Calculated properties

* initially clean Pd(111) after adsorption of 7.6 O atoms per nm², 0.79 nm² supercell: r2SCAN+rVV10 (remark: a rebuilt layer, which a real surface needn't reach; from a provisional projection; its electronic state is in doubt; r2SCAN+rVV10's magnetism here may be an artefact) mean ICOHP in the starting surface of the palladium–palladium back bonds that remain intact, surface Pd subsequently bonded to 1 added O -0.90 eV, bond-averaged ICOHP for intact back bonds from surface Pd with 1 added O to neighboring Pd, after modification -0.87 eV